DFT results

- Al2Pt4LaMg (R-3m), Si at the Al position (Si_Al), 1 in 8: HSE06 average DOS within approximately ±0.4 eV of the Fermi level 0.314 states/eV per atom
- (100) magnesium titanate surface (P-1), 10.0 Å film: r²SCAN surface energy 0.9 J/m^2
- InIrNb (P-62m): PET-OMat-S (machine-learned potential) elastic tensor component C44 66.57 GPa, Voigt-Reuss-Hill Poisson ratio ν_VRH 0.333, aggregate compressional wave velocity VP 4.648 km s⁻¹, vt (polycrystal) 2.326 km s⁻¹, Debye temperature from elastic constants 298.8 K
- Ti3Co2Pd2As4 (Pm): r²SCAN average DOS within approximately ±0.4 eV of the Fermi level 0.633 states/eV per atom
- stannite copper cadmium germanium sulfide, B at the Ge position (B_Ge), 1 in 4: r²SCAN substitutional energy 0.5 eV
- (100) magnesium selenate surface (I-4), 10.8 Å film: vdW-DF3-opt1 E_vac − E_CBM 5.2 eV
- Cu7AgCo6 (Amm2): GGA-PBEsol average DOS within approximately ±0.4 eV of the Fermi level 0.810 states/eV per atom, spin polarization ratio near the Fermi energy -54.58 %, maximum atom-resolved spin moment 1.636 μ_B
- InZn3AgS5 (P1), Bi at the S position (Bi_S) (site 2 of 10), 1 in 20: r²SCAN substitutional energy 3.4 eV